Task: estimate the PBEsol ΔSCF on r²SCAN+rVV10 geometries result for a surface Mo atom (bonded to 10 Mo, and to O and Si of the adsorbate; 0.2 Å above the adsorbate-free surface's top heavy atom) beside reacted Si(nPr)(OMe)3 (split into C5H13O2Si (on Mo) and CH3O (on Mo)) on pristine molybdenum (110) substrate (surface concentration Γ = 0.65 nm⁻²) (remark: its lab check passed, but had no case like this; other products may be lower).
Answer: Mo 3d5/2 core-level binding energy (CLBE, Fermi-level reference, aligned to one measured peak) 227.83 eV and XPS chemical shift of Mo 3d5/2 from the substrate component -0.06 eV